Calculated properties

CB electrons in tetragonal BeH₄P₂O₄ [P4₁2₁2, no. 92] was studied in HSE06 + spin-orbit coupling, where its peak thermoelectric power factor per relaxation time at 300 K equals 6.2 ×10¹⁰ W/(m K² s), its peak thermoelectric power factor per relaxation time at 600 K equals 10 ×10¹⁰ W/(m K² s) and its peak thermoelectric power factor per relaxation time at 900 K equals 11 ×10¹⁰ W/(m K² s).
Holes in hexagonal ScYO₃ [P6₃cm, no. 185] was studied in r2SCAN + spin-orbit coupling, where its peak thermoelectric power factor per relaxation time at 900 K equals 25 ×10¹⁰ W/(m K² s).
Within r2SCAN + spin-orbit coupling, holes in double perovskite NbInSr₂O₆ [P2₁/c, no. 14] is found to have a peak thermoelectric power factor per relaxation time at 300 K of 23 ×10¹⁰ W/(m K² s), a peak thermoelectric power factor per relaxation time at 600 K of 31 ×10¹⁰ W/(m K² s) and a peak thermoelectric power factor per relaxation time at 900 K of 33 ×10¹⁰ W/(m K² s).
Within HSE06 + spin-orbit coupling, holes in CdIn4P4Se [R3m] is found to have a (S²σ/τ)_max at T = 600 K subject to abs(S) ≥ 100 μV/K of 18 ×10¹⁰ W/(m K² s).